DFT results

compound  space group  case  theory  remark  formation energy [eV/atom]  experiment
NbWS2Se2  #156  -  PBE+D3(BJ)  -  -0.86  -
spinel CdCr2S4  #227  ferromagnetic  PBE  -  -0.73  -
VZrTi2N4  #12  -  SevenNet-l3i5 (machine-learned potential)  -  -1.53  -
CdPbAs2  P-4m2  -  PET-MAD-S 1.6 (machine-learned potential)  -  -0.06  -
Cd4S3Se  #156  -  PBEsol  -  -0.62  -
AlB3N4  Pmm2  -  PBE+D3  doubtful: it includes the strain energy of another functional's geometry  -0.81  -
VZr3N4  #65  -  PBE  -  -1.52  -
Cd5S4Te  #160  -  PBE  -  -0.58  -
AgCd2InSe4  #8  -  WC  doubtful: it includes the strain energy of another functional's geometry  -0.43  -
BSbO4  #82  -  rSCAN  -  -1.80  -
PbHgTe2  #156  -  PBE  -  -0.18  -
Sn2Pt2S7Se  #156  -  PET-OMAD-S+D3(BJ) (machine-learned potential)  doubtful: it relaxed to a cell whose proportions differ from the given one's by over 8%  -0.53  -
CsGe  #63  -  PBEsol  -  -0.12  -
Al2NP  #187  -  PBE+D3(BJ)  -  0.18  -
SiSn  #216  -  SCAN  doubtful: it includes the strain energy of another functional's geometry  0.20  -
TiS  R-3m  -  r2SCAN  doubtful: it includes the strain energy of another functional's geometry  -1.51  TiS (P63/mmc): formation enthalpy = -65 kcal/mol (298 K)
A15 Nb3Ir  -  -  TPSS  doubtful: it includes the strain energy of another functional's geometry  -0.42  -
LiCu4PBi2  #123  -  PET-OMat-S (machine-learned potential)  -  0.05  -
MgV4Ge11  #99  -  PBE  -  0.19  -
Cu3SSe2  P4/nmm  -  rev-vdW-DF2  -  -0.11  -
cubic CsMnF3  -  -  PBEsol  not the ground state  -2.46  -
ZnCdAl4O8  #216  -  PBE  doubtful: it includes the strain energy of another functional's geometry  -2.46  -
NbSeTe  P-6m2  P-6m2 order with 5% unlike pairs  PET-OMat-S (machine-learned potential)  doubtful: it includes the strain energy of another functional's geometry  -0.61  -
TaSiGe2  #115  -  PBEsol  -  0.72  -